Computed values

## indium aluminum phosphide (InAl<sub>2</sub>P<sub>3</sub>) in C2/m
DFT-r2SCAN results
remark: doubtful
effective mass of electrons: 0.24 m_e

## intermetallic TaNb<sub>2</sub>TiCo<sub>8</sub> in P3m1
DFT-PBEsol results
lowest Γ-point phonon frequency excluding acoustic modes (imaginary reported as negative): 39.91 cm-1

## Hg<sub>2</sub>GeSiAs<sub>4</sub> in Fmm2
DFT-PBEsol results
electronic density of states near the Fermi level (within about 0.4 eV): 0.263 states/eV per atom
E − E(I-4 ordering): 66.79 meV per atom

## yttrium scandium copper oxide (YScCu<sub>2</sub>O<sub>4</sub>) in P-3m1, (0001) plane strained biaxially by -3.6%
DFT-r2SCAN results
cell volume per atom: 13.4 Å³/atom

## intermetallic TiTaIrNi<sub>5</sub> in Pmm2, (010) plane strained biaxially by -1%
DFT-r2SCAN results
distance from iridium to the furthest atom in its first coordination sphere: 2.645 Å
strain along the (010) plane normal: 0.954 %

## Er<sub>2</sub>SbSe in R-3m
DFT-HSE06 results
electronic density of states near the Fermi level (within about 0.2 eV): 0.353 states/eV per atom
spin polarisation in the vicinity of the Fermi level: -6.81 %
highest spin magnetic moment among all atomic sites: 3.015 Bohr magnetons

## manganese rhodium cobalt silicide (MnRhCoSi) in F-43m
WC results
magnetic moment: 1.25 μB/atom

## Rb2CdSnTe4 in I-42m
PET-OMAD-S+D3(BJ) (machine-learned potential) results
Hill-averaged shear modulus G<sub>H</sub>: 15.67 GPa
Young's modulus E in the Hill approximation: 38.82 GPa
elastic stiffness constant C<sub>11</sub>: 46.48 GPa
elastic stiffness constant C<sub>12</sub>: 17.96 GPa
elastic stiffness constant C<sub>13</sub>: 10.75 GPa
elastic stiffness constant C<sub>33</sub>: 51.17 GPa